1. 2H-AlN, Be_Al–Ge_Al, charge +1, spin 1/2, about C1 symmetry, nucleus: Ge with 4 N at 1.87 to 1.88 Å, part of the defect, 3.75 Å from the atom with the most spin: PBEsol on HSE06 geometries (remark: the sign means little, as η is near 1) nuclear quadrupole coupling constant CQ of ⁷³Ge -9.41 MHz
2. tetragonal GeO₂, Ru_Ge, charge 0, spin 1, about D2h symmetry, nucleus: Ge with 6 O at 1.86 to 1.91 Å, 3.46 Å from the atom with the most spin, mean of 4 alike: PBEsol on HSE06 geometries nuclear quadrupole coupling constant CQ of ⁷³Ge 16.3 MHz, integrated spin magnetization in the atom's Voronoi volume 0.003 electrons
3. 4H-SiC in No. 186, Ge_Si–O_C, 4H polytype, charge +1, spin 1/2, on the hexagonal site of C and the quasi-cubic site of Si, about Cs symmetry, nucleus: Ge with 3 C at 1.93 Å, part of the defect and with the most spin: DD-PBE0 on HSE06 geometries nuclear quadrupole coupling constant CQ of ⁷³Ge -34.9 MHz, integrated spin magnetization in the atom's Voronoi volume 0.410 electrons
4. cubic Y2O3 in Ia-3, Ge on Y's site next to a vacancy of O, charge -2, spin 1/2, on the Y site with 6 O at a mean 2.28 Å, about C1 symmetry, nucleus: Ge with 1 O at 1.93 Å and 1 Y at 2.94 Å, part of the defect and with the most spin: hybrid DFT (HSE06) nuclear quadrupole coupling constant CQ of ⁷³Ge 105 MHz, electric field gradient asymmetry parameter 0.60, integrated spin magnetization in the atom's Voronoi volume 0.623 electrons, s-orbital spin population in the atom's PAW sphere 0.036 electrons, Np↑ − Np↓ in the atom's PAW sphere 0.290 electrons
5. hexagonal GaN, Ge_Ga–V_N, charge +1, spin 1/2, about C3v symmetry, nucleus: Ge with 3 N at 1.92 Å, part of the defect and with the most spin: hybrid DFT (HSE06) nuclear quadrupole coupling constant CQ of ⁷³Ge 22.0 MHz, electric field gradient asymmetry parameter 0.00, integrated spin magnetization in the atom's Voronoi volume 0.301 electrons, s-orbital spin population in the atom's PAW sphere 0.120 electrons, Np↑ − Np↓ in the atom's PAW sphere 0.115 electrons, d-orbital spin population in the atom's PAW sphere 0.001 electrons